According to r2SCAN+U shifted to the HSE06 gap, NiTaO4 (space group P2/c) has a refractive index at 589 nm (at 32° from c) of 2.93, a refractive index at 589 nm (at 36° from a) of 3.85 and a refractive index at 589 nm (along b) of 3.98.
At the DFT-r2SCAN level, VMn11Ga2Al2 (space group R-3m) shows a quadrupole coupling size (Ga) of 0.962 MHz, a highest NQR line (Ga) of 0.481 MHz, a field gradient Vzz (Al) of -0.31 ×10²¹ V/m², a field gradient's asymmetry (Al) of 0.00, a quadrupole coupling size (Al) of 1.10 MHz and a highest NQR line (Al) of 0.329 MHz.
At the r2SCAN+rVV10 level, C₁₈H₁₈N₆O₁₂ (space group #2) shows an energy of formation of -0.27 eV/atom.
At the DFT-r2SCAN level, Mg₂Zn₁₅Al₂ (space group #166) shows a reflectance (450 nm) of 81 %, a reflectance (550 nm) of 80 %, a reflectance (633 nm) of 78 % and a reflectance (650 nm) of 78 %.